DFT results

With PBEsol+U, we obtain for a Pt-for-W substitution (Pt_W) in Ba2WO5 in Pnma (1-in-4 replacement) a net spin moment of the cell of 2 μB and a largest spin moment on one atom of 0.667 μB.
With DFT (PBEsol), we obtain for a Bi-for-Mo substitution (Bi_Mo) (site 3 of 3) in a sheet of W2Mo3S2Se8 (1-in-6 replacement) (remark: doubtful) a net spin moment of the cell of 1 μB and a largest spin moment on one atom of 0.441 μB.